DFT results

Task: estimate the PBEsol on HSE06 geometries result for a substitutional arsenic atom adjacent to a substitutional zinc atom (AsSi–ZnSi) in elemental silicon (charge +1, spin 1, about C3v symmetry, nucleus: Si with 4 Si at 2.35 to 2.36 Å, 7.7 Å from the atom with the most spin, mean of 6 alike) (remark: the ground state is unsure; probably depends on the cell's size).
Answer: net spin on the atom (in its Voronoi cell) 0.015 electrons

Q: What does PBEsol on HSE06 geometries give for oxygen-site carbon (CO) in orthorhombic hafnium(IV) oxide (Pca21) (charge +3, spin 1/2, on the O site with 4 Hf at a mean 2.18 Å, about C1 symmetry, nucleus: Hf with 7 O at 2.03 to 2.28 Å, 4.77 Å from the atom with the most spin) (remark: the electron may be partly the host's own)?
A: The net spin on the atom (in its Voronoi cell) is 0.006 electrons.

Q: What does PBEsol on HSE06 geometries give for the silicon vacancy adjacent to hydrogen at an interstitial site (V_Si–H_i) in 4H-carborundum (4H polytype, charge -2, spin 1/2, on the quasi-cubic site of Si, about C1 symmetry, nucleus: Si with 4 C at 1.83 to 1.90 Å, 1.83 Å from the atom with the most spin, the higher in isotropic coupling's size of 2 such)?
A: The net spin on the atom (in its Voronoi cell) is 0.006 electrons.

Task: estimate the HSE06 result for silicon-site copper (CuSi) in alpha-quartz silicon(IV) oxide (P3221) (charge -1, spin 1, about C2 symmetry, nucleus: Si with 4 O at 1.60 to 1.62 Å, 5.91 Å from the atom with the most spin, mean of 2 alike).
Answer: net spin on the atom (in its Voronoi cell) 0.001 electrons

Q: What does PBEsol on HSE06 geometries give for silicon-site platinum (PtSi) in beta-trisilicon tetranitride (P63/m) (charge -1, spin 1/2, about C1 symmetry, nucleus: Si with 4 N at 1.66 to 1.75 Å, 3.18 Å from the atom with the most spin, mean of 2 alike)?
A: The net spin on the atom (in its Voronoi cell) is 0.011 electrons.